Simulation summary

| crystal | space group | theory | Debye temperature from elastic constants [K] |
|---|---|---|---|
| AlScN2 | P4/mmm, No. 123 | DFT (PBE) | 970.2 |
| GaScO3 | C2/m, No. 12 | MACE-MPA-0 (machine-learned potential) | 565.7 |
| Bi4SnGe3O14 | R-3m | SevenNet-l3i5+D3(BJ) (machine-learned potential) | 419.2 |
| In2AsP | P-4m2, No. 115 | MACE-MPA-0 (machine-learned potential) | 243.3 |
| Cu2AgNaBa2O4 | P-1, No. 2 | DFT (PBE) | 210.2 |
| Nb2TiTaO8 | Pmmm, No. 47 | MACE-MPA-0 (machine-learned potential) | 499.6 |
| Al3PbSr2Ge3H3 | R3, No. 146 | PET-MAD-S 1.6 (machine-learned potential) | 309.2 |
| Sc2GeSiO7 | Cm, No. 8 | MACE-MPA-0 (machine-learned potential) | 580.3 |